Calculated properties

We ran rev-vdW-DF2 on TaMo3Te8 (space group P-6m2) and found that its volume is 26 Å³/atom.